Nb2CuAl3 [P63/mmc, #194], Pd atom occupying a Cu lattice site, Pd doping level: 25% | DFT-r2SCAN | D(E) averaged from about 0.4 eV below to about 0.4 eV above EF: 0.345 states/eV per atom
NbSi7C8 [P-4m2, #115] | N12 | D(E) averaged from about 0.4 eV below to about 0.4 eV above EF: 0.262 states/eV per atom
Pd7In [Fm-3m], Hg substituting for In, 1 in 4 | DFT-HSE06 | D(E) averaged from about 0.4 eV below to about 0.4 eV above EF: 0.940 states/eV per atom
theta-TaN [P-6m2] | DFT-r2SCAN | D(E) averaged from about 0.4 eV below to about 0.4 eV above EF: 0.039 states/eV per atom | Voigt–Reuss–Hill shear modulus: 259.2 GPa | Young's modulus E in the Hill approximation: 627.4 GPa | second-order elastic constant C11: 681.9 GPa | second-order elastic constant C12: 212.2 GPa | second-order elastic constant C13: 150.8 GPa; vs experiment: TaN (hcp): Young's modulus 575.6 GPa
LaPt4Au8 [I4/mmm, #139], Ag atom occupying a Pt lattice site, Ag doping level: 25% | MN15-L | D(E) averaged from about 0.4 eV below to about 0.4 eV above EF: 0.303 states/eV per atom
FeRhNi6 [P-6m2, #187], neutral missing Ni atom (site 2 of 2), 24-atom supercell | DFT-HSE06 | D(E) averaged from about 0.4 eV below to about 0.4 eV above EF: 0.247 states/eV per atom | spin polarization around the Fermi energy: -12.22 % | net spin magnetization integrated over the cell: 27.37 μB | maximum atom-resolved spin moment: 3.454 μB
CaNi4O8 [R-3m], Sb substituting for Ni (site 1 of 2), 25% Sb | PBEsol+SOC | D(E) averaged from about 0.4 eV below to about 0.4 eV above EF: 0.227 states/eV per atom | net spin magnetization integrated over the cell: 2.998 μB | maximum atom-resolved spin moment: 0.697 μB | maximum magnitude of the site-projected orbital moment: 0.055 μB
Mg2Y2Cu [C2/c, #15], neutral missing Y atom, 30-atom supercell | DFT-PBEsol | D(E) averaged from about 0.4 eV below to about 0.4 eV above EF: 0.861 states/eV per atom
Heusler Co2MnGa [Fm-3m, #225], Au atom occupying a Ga lattice site, substitution level 1/8 | DFT-PBEsol | D(E) averaged from about 0.4 eV below to about 0.4 eV above EF: 0.860 states/eV per atom | spin polarization around the Fermi energy: 41.99 % | net spin magnetization integrated over the cell: 32.54 μB | maximum atom-resolved spin moment: 2.729 μB
LaPtBi [P63mc], neutral Pt vacancy, 54-atom cell | r²SCAN+SOC (remark: doubtful) | D(E) averaged from about 0.4 eV below to about 0.4 eV above EF: 0.333 states/eV per atom
WSnTe4 [P1] | DFT-HSE06 | D(E) averaged from about 0.4 eV below to about 0.4 eV above EF: 0.440 states/eV per atom
Nb2IrRh [P4/mmm, #123] | vdW-DF-C09 | D(E) averaged from about 0.4 eV below to about 0.4 eV above EF: 0.836 states/eV per atom
RhZnSn [F-43m], Al substituting for Zn, 1 in 8 | DFT-r2SCAN | D(E) averaged from about 0.4 eV below to about 0.4 eV above EF: 0.440 states/eV per atom
HfGa2-type TiAl2, Ge atom occupying an Al lattice site (next to 6 Al and 6 Ti), substitution level 1/16 | DFT-PBEsol | D(E) averaged from about 0.4 eV below to about 0.4 eV above EF: 0.476 states/eV per atom
MgPt3 [Pm-3m, #221] | OFR2 | D(E) averaged from about 0.4 eV below to about 0.4 eV above EF: 0.764 states/eV per atom
RhAuCu2 [P4/mmm, #123], neutral Rh on the Au site, 32-atom supercell | DFT-PBEsol | D(E) averaged from about 0.4 eV below to about 0.4 eV above EF: 1.052 states/eV per atom